{"formula": "Pt-Zn compound PtZn5", "sg": "P2/m, No. 10", "xc": "PET-OMAD-S (machine-learned potential)", "highest zone-centre vibration of the computed cell [cm⁻¹]": 220.6}
{"formula": "lanthanum zinc phosphide (LaZn5P)", "sg": "P4/mmm, No. 123", "xc": "r²SCAN", "volume [Å³ per atom]": 20.0}
{"formula": "Mn-Co-Al compound Mn2CoAl", "sg": "F-43m, No. 216", "case": "uniaxial strain ε = +1% along [001]", "xc": "r²SCAN", "remark": "without LO-TO splitting", "highest zone-center phonon [cm⁻¹]": 338}
{"formula": "Pb3S2Se2Sn", "sg": "Cmmm, No. 65", "xc": "optPBE-vdW", "remark": "doubtful: the gap is so narrow that the bands may be crossed or inverted", "calculated smallest direct gap [eV]": 0.085}
{"formula": "AsMg5P7", "sg": "Cm, No. 8", "xc": "GGA-PBEsol", "volume [Å³ per atom]": 18.3}
{"formula": "BiPSc2", "sg": "P63/mmc, No. 194", "xc": "HSE", "volume [Å³ per atom]": 22.5}
{"formula": "Au-Cu compound Au3Cu5", "sg": "Cmmm, No. 65", "case": "+2.4% biaxial strain parallel to (001), zero out-of-plane strain", "xc": "r²SCAN", "lowest optical phonon at the zone centre (negative if imaginary) [cm⁻¹]": 58.56}
{"formula": "YTlSe3", "sg": "R3m", "xc": "rev-vdW-DF2", "formation energy [eV per atom]": -1.03}